{"compound": "Co4FeVS8", "space_group": "R3m, No. 160", "method": "PET-OMat-S (machine-learned potential)", "lowest optical phonon at the zone centre (negative if imaginary) [cm⁻¹]": 158.3}